Calculated properties

fluorinated (010)-oriented beta-phase Ga2O3, fluorine areal density 11.6×10¹⁴ cm⁻², top Ga atom (originally bonded to 3 F and 2 O) carrying 2 H (the surface has 2 F fewer), lateral cell area of 1.37 nm²
functional: r2SCAN+rVV10
remark: a state may be metastable; the surface is metastable, as it has a lower form
Bader charge q of the gallium atom: 1.53 e
total Bader charge on the ligands: -0.72 e
displacement of the Ga atom away from the surface: 0.02 Å
length of the shortest bond between Ga and a surface atom: 1.87 Å
residual coordination number of the Ga atom to the surface: 2

fivefold site on the (01-12) surface of GaF3, top Ga atom (originally bonded to 5 F) carrying 2 NMe2 (the surface has 2 F fewer), lateral cell area of 2.01 nm²
functional: r2SCAN+rVV10
remark: a state may be metastable
Bader charge q of the gallium atom: 1.90 e
total Bader charge on the ligands: -0.72 e
displacement of the Ga atom away from the surface: 2.45 Å
length of the shortest bond between Ga and a surface atom: 1.88 Å
residual coordination number of the Ga atom to the surface: 1